Task: estimate the HSE06 on r²SCAN geometries result for an O atom (bonded to 3 In and 1 Zn; 3.93 Å from the defect) at an O vacancy holding two H (charge +2; as one H on metal and a hydroxyl; the missing O was bonded to 2 Ga and 1 Zn; nearest metals Ga at 1.8 Å, Ga at 1.9 Å, Zn at 2.5 Å, Zn at 3.9 Å and Ga at 3.9 Å) in a-InGaZnO4 (remark: such values missed their lab check; a learned potential made the glass).
Answer: nuclear quadrupole coupling constant C_Q of ¹⁷O -2.44 MHz